Simulation summary

intermetallic Nb5Mo4Cu (P4/mmm) by r2SCAN => DOS near EF (about ±0.4 eV) 0.764 states/eV per atom
Sn3Sc8GeN2 (Amm2) by HSE03 => theoretical bandgap 0.0 eV
Al6P5Sb (100) surface (C2), 11.8-Å-thick slab by PBEsol+D3(BJ) (remark: doubtful: it includes the strain energy of another functional's geometry) => specific surface energy 1.2 J m-2
NbW2Si6 (I4/mmm), (110) surface, 6.8 Å film by r2SCAN => average nearest-neighbour interatomic distance 2.552 Å, distance between the top and bottom atomic planes of the slab 4.692 Å, minimum nearest-neighbour distance 2.491 Å
Hf4S3Se4Te (Pm), neutral S vacancy (site 2 of 3), 24-atom cell by rVV10 (remark: doubtful: the moment doesn't fit the electron count, so bands are partly filled on this k-mesh) => theoretical HOMO-LUMO energy gap ΔEHL 0.000 eV
intermetallic TaNbSn (100) surface (I4mm), 8.8-Å-thick slab by HISS+SOC => theoretical bandgap 0.0 eV
intermetallic La2Sc, (110)-oriented film, around 10 angstroms thick, outermost lanthanum swapped out for yttrium by HSE06 => theoretical bandgap 0.0 eV
ZnLi2GeO4 (110) surface (Pmn21), 8.2-Å-thick slab by r2SCAN+rVV10 => specific surface energy 1.0 J m-2
lanthanum cobalt gallium sulfide La3CoGaS7 (P63) by PBEsol+DMFT => long-time d-shell moment in the paramagnet (maximum over sites) 2.775 Bohr magnetons, largest equal-time local magnetic moment of any d shell 2.828 Bohr magnetons
sodium copper titanium fluoride NaCuTiF6 (P312) by PBEsol (remark: doubtful: two programs disagree under PBEsol) => optical constant k at λ = 193 nm 0.786
iron palladium oxide FePd2O6, 2D form by PBEsol+SOC => DOS near EF (about ±0.4 eV) 0.384 states/eV per atom, maximum spin magnetic moment on a single atom 1.803 Bohr magnetons, maximum on-site orbital magnetic moment (absolute value) 0.086 Bohr magnetons
molybdenum vanadium telluride MoVTe4 (Cm), 2D form, layer count 1 by LDA (remark: doubtful) => DOS near EF (about ±0.2 eV) 0.468 states/eV per atom